Simulation summary

Zr3TiO8 [I-42m], electrons / r2SCAN+SOC / peak thermoelectric power factor per relaxation time at 300 K: 12 ×10¹⁰ W/(m K² s) / peak thermoelectric power factor per relaxation time at 600 K: 23 ×10¹⁰ W/(m K² s) / peak thermoelectric power factor per relaxation time at 900 K: 26 ×10¹⁰ W/(m K² s)
BiAg5Se4 [Immm, orthorhombic], n-type carriers / r2SCAN+SOC (remark: The undoped crystal's own electrons and holes change the coefficient by 10 μV/K or more up to 10¹⁹ per cm³ at 300 K, up to 10²⁰ at 600 K and up to 10²⁰ at 900 K, and the second set's often at heavier doping and lower temperature too. Those values hang on the gap, and on giving electrons and holes the same relaxation time. r2SCAN usually makes a gap too narrow. HSE06 gives these bands a gap of 0.43 eV) / peak thermoelectric power factor per relaxation time at 300 K: 14 ×10¹⁰ W/(m K² s) / peak thermoelectric power factor per relaxation time at 600 K: 36 ×10¹⁰ W/(m K² s) / peak thermoelectric power factor per relaxation time at 900 K: 51 ×10¹⁰ W/(m K² s)
Li3TbBi2 [P-3m1], holes / DFT-HSE06 / maximum PF/τ at 300 K with a Seebeck coefficient of at least 100 μV/K in magnitude: 3.6 ×10¹⁰ W/(m K² s)
AlGaMgSe4 [I-4, tetragonal], n-type carriers / HSE06+SOC / peak thermoelectric power factor per relaxation time at 300 K: 8.1 ×10¹⁰ W/(m K² s) / peak thermoelectric power factor per relaxation time at 600 K: 26 ×10¹⁰ W/(m K² s) / peak thermoelectric power factor per relaxation time at 900 K: 47 ×10¹⁰ W/(m K² s)